When an antiparallel bilayer of boron phosphide on WS2 in AbA Cb stacking (sites lettered from the bottom, anions in capitals, strained to a common lattice) is calculated with HSE06 on r²SCAN+rVV10 geometries (remark: not checked against measurements), the VBM energy at K with the top-side vacuum level set to zero is -5.422 eV, the wavefunction weight on layer 1 from the bottom at the valence band edge E<sub>v</sub> is 15 %, the wavefunction weight on layer 2 from the bottom at the valence band edge E<sub>v</sub> is 85 %, the CBM at K vs. vacuum (top surface) is -4.133 eV, the fraction of the CBM state localized on layer 1 from the bottom is 1 % and the fraction of the CBM state localized on layer 2 from the bottom is 99 %.

When 4-layer MoS<sub>2</sub> with AbA BcB CbC AcA stacking (sites lettered from the bottom, anions in capitals) is calculated with optB86b-vdW (remark: not checked against measurements), the valence-band maximum (VBM) vs. vacuum above the slab is -5.482 eV and the CBM vs. vacuum (top surface) is -4.462 eV.

We ran rev-vdW-DF2 with spin-orbit coupling on a bilayer of α-In2Se3-type In2S3 (fourfold side down) in AbBcA CbBaC stacking (sites lettered from the bottom, anions in capitals) (remark: not checked against measurements; rough, as the gap is nearly or fully closed; a layer's own planes slip at some shifts, so it may keep its form only by symmetry) and found that its valence band maximum at 0.29 of the way from Γ to M relative to the upper vacuum level is -7.187 eV, its wavefunction weight on layer 1 from the bottom at the valence band edge E<sub>v</sub> is 0.00 %, its wavefunction weight on layer 2 from the bottom at the valence band edge E<sub>v</sub> is 100 %, its CBM at Γ vs. vacuum (top surface) is -7.183 eV, its fraction of the CBM state localized on layer 1 from the bottom is 91 % and its fraction of the CBM state localized on layer 2 from the bottom is 9 %.

When the H-WSTe/WSe<sub>2</sub> heterobilayer with AbA CaC stacking (top layer S-W-Te from the bottom up) (sites lettered from the bottom, anions in capitals, strained to a common lattice) is calculated with r²SCAN+rVV10 (remark: not checked against measurements), the VBM at Γ relative to the vacuum level above is -3.745 eV, the wavefunction weight on layer 1 from the bottom at the valence band edge E<sub>v</sub> is 64 %, the wavefunction weight on layer 2 from the bottom at the valence band edge E<sub>v</sub> is 36 %, the conduction-band minimum (CBM) located 0.56 of the way from Γ to K, measured from the upper-surface vacuum level is -3.051 eV, the fraction of the CBM state localized on layer 1 from the bottom is 3 % and the fraction of the CBM state localized on layer 2 from the bottom is 97 %.

We ran rev-vdW-DF2 on a stack of MoSe2, WSe2 and WSe2 (bottom to top) in AbA CaC BcB stacking (sites lettered from the bottom, anions in capitals, strained to a common lattice) (remark: not checked against measurements) and found that its valence-band maximum (VBM) vs. vacuum above the slab is -5.094 eV and its CBM vs. vacuum (top surface) is -3.983 eV.

When a parallel bilayer of GaSe-type AlTe on InSe in AbbA BccB stacking (sites lettered from the bottom, anions in capitals, strained to a common lattice) is calculated with optB86b-vdW (remark: not checked against measurements), the valence-band maximum (VBM) vs. vacuum above the slab is -5.377 eV and the CBM vs. vacuum (top surface) is -4.356 eV.

When the AbA BcB stacking state of parallel-aligned bilayer H-MoTe<sub>2</sub> (under a vertical pressure of 4 GPa, sites lettered from the bottom, anions in capitals) is calculated with rev-vdW-DF2 (remark: not checked against measurements), the valence-band maximum (VBM) vs. vacuum above the slab is -4.704 eV and the CBM vs. vacuum (top surface) is -4.115 eV.

When a 5-layer stack of WSe2 in AbA BcB CbC AcA CaC stacking (sites lettered from the bottom, anions in capitals) is calculated with r²SCAN+rVV10 (remark: not checked against measurements), the VBM at Γ relative to the vacuum level above is -5.034 eV, the wavefunction weight on layer 1 from the bottom at the valence band edge E<sub>v</sub> is 6 %, the wavefunction weight on layer 2 from the bottom at the valence band edge E<sub>v</sub> is 32 %, the wavefunction weight on layer 3 from the bottom at the valence band edge E<sub>v</sub> is 40 %, the wavefunction weight on layer 4 from the bottom at the valence band edge E<sub>v</sub> is 19 % and the wavefunction weight on layer 5 from the bottom at the valence band edge E<sub>v</sub> is 3 %.

When an NbOI2-type monolayer of NbOCl2 (at +2% strain along the metal-oxygen chain axis with the other axis held, relaxed from a polar start) is calculated with LDA (remark: not checked against measurements), the valence-band maximum (VBM) vs. vacuum above the slab is -6.070 eV and the CBM vs. vacuum (top surface) is -5.277 eV.

When a 6-layer stack of MoSe2 in AbA BcB AbA BcB AbA BcB stacking (sites lettered from the bottom, anions in capitals) is calculated with LDA (remark: not checked against measurements), the valence-band maximum (VBM) vs. vacuum above the slab is -5.202 eV and the CBM vs. vacuum (top surface) is -4.402 eV.

When a bilayer of α-In2Se3 (fourfold side down) in AbBcA CbBaC stacking (sites lettered from the bottom, anions in capitals) is calculated with HSE06 on r²SCAN+rVV10 geometries (remark: not checked against measurements; a layer's own planes slip at some shifts, so it may keep its form only by symmetry), the valence band maximum at 0.30 of the way from Γ to M relative to the upper vacuum level is -6.958 eV, the wavefunction weight on layer 1 from the bottom at the valence band edge E<sub>v</sub> is 0.00 %, the wavefunction weight on layer 2 from the bottom at the valence band edge E<sub>v</sub> is 100 %, the CBM at Γ vs. vacuum (top surface) is -6.757 eV, the fraction of the CBM state localized on layer 1 from the bottom is 94 % and the fraction of the CBM state localized on layer 2 from the bottom is 6 %.

When a 4-layer stack of InSe in AbbA BccB CaaC BccB stacking (sites lettered from the bottom, anions in capitals) is calculated with r²SCAN+rVV10 (remark: not checked against measurements), the highest valence-band energy minus the top-side vacuum energy, at 0.11 of the way from the Γ point to the K point is -5.722 eV, the wavefunction weight on layer 1 from the bottom at the valence band edge E<sub>v</sub> is 16 %, the wavefunction weight on layer 2 from the bottom at the valence band edge E<sub>v</sub> is 35 %, the wavefunction weight on layer 3 from the bottom at the valence band edge E<sub>v</sub> is 34 %, the wavefunction weight on layer 4 from the bottom at the valence band edge E<sub>v</sub> is 15 % and the CBM at Γ vs. vacuum (top surface) is -4.551 eV.

We ran optB86b-vdW on a 4-layer stack of BN in Ab Ca Bc Cb stacking (sites lettered from the bottom, anions in capitals) (remark: not checked against measurements) and found that its valence-band maximum (VBM) vs. vacuum above the slab is -6.008 eV and its CBM vs. vacuum (top surface) is -1.823 eV.

We ran optB86b-vdW on monolayer SnSe2 on a polar monolayer of CuInP2Se6 (√3×√3 on 1×1 cells, rotated by 30°, the polar layer strained to fit, the polar layer's dipole towards SnSe2, which lies on its side with the Cu) (remark: not checked against measurements) and found that its valence-band maximum (VBM) vs. vacuum above the slab is -5.934 eV and its CBM vs. vacuum (top surface) is -5.333 eV.

When bilayer HfSe<sub>2</sub> stacked AbC AcB with one layer rotated in plane by 180° (under a vertical pressure of 4 GPa, sites lettered from the bottom, anions in capitals) is calculated with LDA (remark: not checked against measurements), the valence-band maximum (VBM) vs. vacuum above the slab is -5.451 eV and the CBM vs. vacuum (top surface) is -5.263 eV.

We ran rev-vdW-DF2 on a 4-monolayer WS<sub>2</sub> film stacked AbA, CaC, BcB, CbC from bottom to top (sites lettered from the bottom, anions in capitals) (remark: not checked against measurements) and found that its valence-band maximum (VBM) vs. vacuum above the slab is -5.337 eV and its CBM vs. vacuum (top surface) is -4.239 eV.